| compound | symmetry | case | theory | remark | result |
|---|---|---|---|---|---|
| m-HfO2 | - | v_Hf defect, charge -1, spin 1/2, about C1 symmetry, nucleus: O with 3 Hf at 2.06 to 2.09 Å, 2.89 Å from the atom with the most spin | DFT-HSE06 | the state is in doubt | ¹⁷O Fermi contact term -3.64 MHz; b(¹⁷O) in A∥ = a + 2b -2.50 MHz; ¹⁷O quadrupolar coupling constant CQ 0.73 MHz; quadrupole asymmetry parameter 0.70; Voronoi spin population of the atom 0.013 electrons; s-orbital spin population in the atom's PAW sphere 0.001 electrons |
| alpha-quartz SiO2 | P3221 | vacancy of O, charge +1, spin 1/2, about C1 symmetry, nucleus: O with 2 Si at 1.61 to 1.62 Å, 1.62 Å from the atom with the most spin, the 2nd highest in isotropic coupling's size of 3 such | DD-PBE0 on HSE06 geometries | this charge is never the stable one | ¹⁷O Fermi contact term -87.3 MHz; b(¹⁷O) in A∥ = a + 2b -6.95 MHz; ¹⁷O quadrupolar coupling constant CQ -5.69 MHz; Voronoi spin population of the atom 0.050 electrons |